Simulation summary

According to DFT-r2SCAN, ZnIr$_{4}$Y$_{5}$ [P4/mmm] has an ω$_{p}$ of 3.61 eV, a root mean square (RMS) electron velocity on the Fermi surface of 5.48 ×10⁵ m/s, a ρλ of 23.4 ×10⁻¹⁶ Ω m², a minimum plasma energy ħω_p of 2.94 eV, a maximum plasma frequency of 3.90 eV and a figure of merit ρλ along the optimal transport axis of 19.7 ×10⁻¹⁶ Ω m².
At the r²SCAN+rVV10 level, Ac$_{2}$GeAt$_{2}$ [R-3m] shows a hole effective mass in the ab plane of 0.60 m0 and a hole eff. mass (c direction) of 12 m0.
According to DFT-r2SCAN, Cs$_{2}$H$_{2}$P$_{2}$O$_{7}$ [C2/c] has a m$_{e}$* (DOS) of 0.47 m0, a N$_{c}$ at 300 K of 8.2e+18 cm^-3, an energy separation between the two lowest conduction bands of 1.08 eV, a hole effective mass of 13 m0, a valence band DOS mass of 14 m0 and a valence band effective density of states N$_{v}$ at 300 K of 1.3e+21 cm^-3.
According to DFT-r2SCAN, In$_{4}$IrRhLa$_{2}$ [Amm2] (remark: metallic, and in good metals electrons carry most of the heat) has a ratio of bulk modulus to shear modulus of 3.07, a speed of longitudinal sound waves of 3.66 km/s, a transverse sound velocity of 1.75 km/s, a mean acoustic wave velocity of 1.96 km/s, a Debye temperature (Θ$_{D}$) of 205 K and a minimum lattice thermal conductivity of 0.49 W/(m·K).
At the DFT-r2SCAN level, Au$_{2}$IrCoLa$_{8}$ [P2/m] shows a 5d-projected local density of states at the Fermi level per eV per lanthanum atom of 1.22, a 4f-projected local density of states at the Fermi level per eV per lanthanum atom of 0.12, a 3d-projected local density of states at the Fermi level per eV per cobalt atom of 0.30, a 5d-projected local density of states at the Fermi level per eV per iridium atom of 0.14 and a 5d-projected local density of states at the Fermi level per eV per gold atom of 0.069.
According to r²SCAN+rVV10, ThIn$_{3}$I$_{7}$ [Cm] has an average net Bader charge per In atom of 0.65 e, an average net Bader charge per Th atom of 2.23 e and an average net Bader charge per I atom of -0.60 e.
At the DFT-r2SCAN level, In5Sn [R32] shows a colour parameter L* of 97, a color coordinate a* of 0.00, a b* of 0.00 and a metric chroma C*$_{ab}$ of 0.00.
At the DFT-r2SCAN level, tetragonal CaMnP2 [P4/nmm] shows a formation energy of -0.87 eV per atom.